formula, system, method, remark, E_vac offset change vs. undoped film (P+ face minus P− face) [eV]
a free-standing (111) film of 6 cation layers cut from polar orthorhombic (Pca21) Hf0.5Zr0.5O2, "polar axis c, Hf and Zr in alternate planes, with 1 × (OH⁻ added on the positive face and H⁺ added on the negative face), doped with 2 Gd for Hf and 1 O vacancy per 45 Å² cell, dopants in the outermost cation layer at the polarization's negative face", PBEsol on r2SCAN+rVV10 geometries, not checked against measurements; includes a lasting rearrangement of the host; sensitive to the arrangement of H, 0.71